{"formula": "α-quartz SiO2", "sg": "No. 154", "case": "boron-on-silicon substitution adjacent to a magnesium-on-silicon substitution, charge -1, C1 symmetry, local vibrational mode: the 3rd highest of 4, in a phonon gap", "xc": "PBEsol at r2SCAN's lattice", "remark": "its lab check passed, but had no case like this", "harmonic vibrational wavenumber [cm^-1]": 906}
{"formula": "diamond cubic Si", "sg": "Fd-3m", "case": "C on Si's site, charge 0, Td symmetry, local vibrational mode: the only one, 3-fold degenerate", "xc": "HSE06 at r2SCAN's lattice", "vibrational wavenumber in the harmonic approximation using a cell with 64 sites and a single k point [cm^-1]": 614}